Simulation summary

| Compound | Space group | Case | Method | Result |
|---|---|---|---|---|
| α-Al2O3 | R-3c | Cr on Al's site, charge +2, spin 1/2, about C1 symmetry, nucleus: Cr with 6 O at 1.68 to 1.98 Å, part of the defect and with the most spin | r2SCAN on HSE06 geometries | Voronoi spin population of the atom 1.130 electrons |
| m-hafnium oxide | - | defect pair of a Zr substitutional on Hf and a Nb substitutional on Hf, charge 0, spin 1/2, about C1 symmetry, nucleus: Zr with 7 O at 2.04 to 2.27 Å, part of the defect, 3.92 Å from the atom with the most spin | DFT-HSE06 | Voronoi spin population of the atom 0.009 electrons; atomic s spin population ρ_s (PAW sphere) 0.001 electrons; d contribution to the site's PAW-sphere spin magnetisation 0.007 electrons |
| hafnium silicate | #141 | defect pair of a Ti substitutional on Hf and a Si antisite on the Hf site, charge +1, spin 1/2, about C1 symmetry, nucleus: Si with 5 O at 1.72 to 1.85 Å and 1 Si at 2.53 Å, part of the defect, 3.05 Å from the atom with the most spin | DD-PBE0 on HSE06 geometries | Voronoi spin population of the atom -0.002 electrons |
| 4H-SiC | P63mc | Se on C's site, 4H polytype, charge +1, spin 1/2, on the hexagonal site of C, about Cs symmetry, nucleus: Si with 3 C at 1.84 Å and 1 Se at 2.35 Å, with the most spin | DD-PBE0 on HSE06 geometries | Voronoi spin population of the atom 0.238 electrons |